Crystal; Symmetry; System; Method; Remark; Result; expt.
AgSbSeTe; P3m1, no. 156; -2% biaxial strain parallel to (0001); DFT-PBE; -; lowest zone-center optical phonon frequency (negative if imaginary) 48.49 1/cm; -
hexagonal close-packed osmium; -; +2% biaxial strain parallel to (11-20); DFT-PBEsol; -; lowest zone-center optical phonon frequency (negative if imaginary) 156.2 1/cm; -
LaMg2Al3; P6/mmm, no. 191; -; DFT-PBEsol; -; lowest zone-center optical phonon frequency (negative if imaginary) 56.63 1/cm; -
FeMn2Ni; P2/m, no. 10; -; PET-OMat-S (machine-learned potential); -; lowest zone-center optical phonon frequency (negative if imaginary) 107.8 1/cm; -
ScGaN2; P3m1; on the lattice of InGaN2; PET-OMat-S (machine-learned potential); -; lowest zone-center optical phonon frequency (negative if imaginary) 133.1 1/cm; -
Al4P2BiSb; Pmm2, no. 25; +1.2% [010] uniaxial strain; MACE-MPA-0 (machine-learned potential); -; lowest zone-center optical phonon frequency (negative if imaginary) 56.26 1/cm; -
CoNi3; Cmmm; -; MACE-MPA-0 (machine-learned potential); -; lowest zone-center optical phonon frequency (negative if imaginary) 127.5 1/cm; -
Sn3Ge3As8; R3, no. 146; -2% [0001] uniaxial strain; DFT-PBE; -; lowest zone-center optical phonon frequency (negative if imaginary) 33.36 1/cm; -
NbOSe; Cmmm, no. 65; -; SevenNet-0 (machine-learned potential); -; lowest zone-center optical phonon frequency (negative if imaginary) -127.3 1/cm; -
SiSn; R-3m, no. 166; -; PBE+D3; -; lowest zone-center optical phonon frequency (negative if imaginary) 54.34 1/cm; -
tetragonal iron monotelluride; -; -; rVV10; -; lowest zone-center optical phonon frequency (negative if imaginary) 83.44 1/cm; -
SnMo3S8; P-6m2; -; GFN1-xTB (tight binding); doubtful: it relaxed to a cell whose proportions differ from the given one's by over 8%; lowest zone-center optical phonon frequency (negative if imaginary) 11.74 1/cm; -
Li2TaAsO6; R-3, no. 148; -; MACE-MPA-0 (machine-learned potential); -; lowest zone-center optical phonon frequency (negative if imaginary) -59.46 1/cm; -
alpha-BeI2; Ibam; -; DFT (LDA); -; lowest zone-center optical phonon frequency (negative if imaginary) 45.18 1/cm; -
Ga4PAsSb2; P3m1, no. 156; -; DFT-PBEsol; -; lowest zone-center optical phonon frequency (negative if imaginary) 33.45 1/cm; -
Co2NiIn3; P-3m1, no. 164; -; PET-OMat-S (machine-learned potential); -; lowest zone-center optical phonon frequency (negative if imaginary) 101.9 1/cm; -
Ca2SbPO6; Fm-3m; at 8 GPa; DFT-PBE; -; lowest zone-center optical phonon frequency (negative if imaginary) -217.9 1/cm; -
In3Ga2AlAs6; Cm, no. 8; -; MACE-MPA-0 (machine-learned potential); -; lowest zone-center optical phonon frequency (negative if imaginary) 44.21 1/cm; -
NaCuSe; P4/nmm; -; PET-OMat-S (machine-learned potential); -; lowest zone-center optical phonon frequency (negative if imaginary) 33.45 1/cm; -
Ca3Ag3P2As; P-6, no. 174; -; PET-OMat-S (machine-learned potential); -; lowest zone-center optical phonon frequency (negative if imaginary) 67.26 1/cm; -
InAs (indium(III) arsenide); -; +2% [111] uniaxial strain; DFT-r2SCAN; -; lowest zone-center optical phonon frequency (negative if imaginary) 203.6 1/cm; -
HfSe2; P-3m1; on the lattice of HfS2; PBE+D3(BJ); -; lowest zone-center optical phonon frequency (negative if imaginary) 116.0 1/cm; -
LiRuIn2; Fm-3m; -; DFT-PBE; -; lowest zone-center optical phonon frequency (negative if imaginary) 139.9 1/cm; -
alpha-quartz silicon dioxide; P3_221, no. 154; -; DFT-PBE; -; "lowest zone-center optical phonon frequency (negative if imaginary) 112.4 1/cm; direction-averaged optical dielectric constant 2.418; direction-averaged n(0) 1.555; double refraction (ne − no) 0.010"; electronic permittivity = 2.4 (α-quartz), refractive index = 1.553 (quartz, at 589.3 nm, 293 K), size of the birefringence = 0.009 (quartz, amethyst quartz)
B3NP2; P3m1, no. 156; -; GFN1-xTB (tight binding); -; lowest zone-center optical phonon frequency (negative if imaginary) 124.7 1/cm; -
HfTiNi2Sn2; Pmn2_1, no. 31; +4.5% biaxial strain parallel to (100); PET-MAD-S 1.6 (machine-learned potential); -; lowest zone-center optical phonon frequency (negative if imaginary) 70.44 1/cm; -
Tl6NI3; Fm-3m; -; PET-MAD-S 1.6 (machine-learned potential); -; lowest zone-center optical phonon frequency (negative if imaginary) -107.0 1/cm; -
Cs2SiBrI5; I4mm, no. 107; -; DFT-PBEsol; -; lowest zone-center optical phonon frequency (negative if imaginary) 18.28 1/cm; -
YSc2InN4; R3m, no. 160; -; PET-MAD-S 1.6 (machine-learned potential); -; lowest zone-center optical phonon frequency (negative if imaginary) 105.8 1/cm; -
CuFeHf2O6; R3, no. 146; -; DFT-PBE; -; lowest zone-center optical phonon frequency (negative if imaginary) 74.12 1/cm; -
GeSi11; R3, no. 146; -; GFN1-xTB (tight binding); -; lowest zone-center optical phonon frequency (negative if imaginary) 83.56 1/cm; -
Tl2O3 (thallium sesquioxide); R-3c, no. 167; -; DFT-PBE; -; lowest zone-center optical phonon frequency (negative if imaginary) 68.67 1/cm; -